DFT results

Q: What does r2SCAN+rVV10 give for a gain peak (mostly the antisymmetric C-H stretch of CH3 bonded to Si) in the infrared difference spectrum (after less before, reacting groups only, field normal to the surface, 20 cm-1 line width) of the step SiH3CH3(g) → SiH2CH3* + H* (at neighbouring atoms of two dimers in one row (bare Si and bare Ge)) on bare silicon (001) surface with a 2×1 reconstruction (2.4 nm² surface cell) (remark: the product may have lower forms)?
A: The ω_harm is 3103 cm⁻¹.

Task: estimate the DFT-PBEsol result for the band of the torsion of OH bonded to Si (mixed with the symmetric N-C stretch of CH3 bonded to N; the 2nd highest in wavenumber of 3 such; one mode per cell) at the reacting site after the step O-H* + SiMe2(NMe2)2 → O-SiMe(NMe2)2* + CH4 on α-cristobalite SiO2(101) with a single-silanol density of 4.9 nm⁻² (1.6 nm² surface cell) (remark: such values missed their lab check in r2SCAN+rVV10; the product may have lower forms).
Answer: ω_harm 945 cm⁻¹